Computed values

Within r2SCAN+rVV10, SiCH2Br2 [Ima2] is found to have an atomic volume of 19 Å^3/atom.
Within DFT (r2SCAN), Pd$_{2}$P$_{3}$S [P-1, no. 2] is found to have an atomic volume of 17 Å^3/atom.
Na$_{5}$SnSb$_{4}$ [Cmmm, no. 65] was studied in r2SCAN+rVV10, where its atomic volume equals 25 Å^3/atom.
Within hybrid DFT (HSE06), MgZnGe$_{2}$O$_{6}$ [R3, no. 146] is found to have an atomic volume of 10 Å^3/atom.
Li$_{2}$PtP [P6$_{3}$/mmc, no. 194] was studied in DFT-PBEsol, where its atomic volume equals 14 Å^3/atom.
GaAlO3 [R3m] was studied in hybrid DFT (HSE06), where its atomic volume equals 9 Å^3/atom.
BaPbLaF$_{7}$ [Imm2, no. 44] was studied in DFT (r2SCAN), where its atomic volume equals 16 Å^3/atom.
CsRb(BH$_{4}$)$_{2}$ [R-3m, no. 166] was studied in DFT (r2SCAN), where its atomic volume equals 15 Å^3/atom.
Within DFT (r2SCAN), Mo$_{2}$Tc$_{3}$Ag$_{3}$Zn$_{4}$ [P4/mmm, no. 123] is found to have an atomic volume of 15 Å^3/atom.
CeZrN2Se [P3m1] was studied in DFT (r2SCAN), where its atomic volume equals 17 Å^3/atom.
WI$_{5}$Br [C2/m, no. 12] was studied in rev-vdW-DF2, where its atomic volume equals 35 Å^3/atom.
Within r2SCAN+D4, platinum dibromide [Pnnm, no. 58] is found to have an atomic volume of 27 Å^3/atom.